Calculated properties

compound & case & functional & quadrupole coupling eQVzz/h of ²⁷Al [MHz] & field-gradient asymmetry η & net spin on the atom (in its Voronoi cell) [electrons] & net s spin on the atom (in its PAW sphere) [electrons] & net p spin on the atom (in its PAW sphere) [electrons] & net d spin on the atom (in its PAW sphere) [electrons] \\
\hline
w-aluminum nitride & Na on the Al site (Na$_{Al}$), charge +1, spin 3/2, about C3v symmetry, nucleus: Al with 4 N at 1.87 to 1.91 Å, 1.91 Å from the atom with the most spin, mean of 3 alike & DFT-HSE06 & 6.04 & 0.42 & 0.001 & -0.003 & -0.004 & 0.004 \\